Calculated properties

When alpha-zirconium nitride bromide is calculated with r²SCAN+rVV10, the net magnetic moment is 0.00 μB/atom.
We ran DFT-r2SCAN on the Th-U-Pt-Au compound ThUPt₃Au (P4̄m2) and found that its net magnetic moment is 0.00 μB/atom.